Computed values

Task: estimate the DD-PBE0 result for the chlorine-on-oxygen substitutional defect in InGaZnO4 (amorphous) (at an O site originally bonded to Zn at 1.97 Å, Ga at 2.01 Å, In at 2.11 Å, In at 2.54 Å) (remark: a learned potential made the glass; not checked against measurements; one site in one model; includes a lasting rearrangement of the glass).
Answer: (+/−) CTL below the CBM -0.42 eV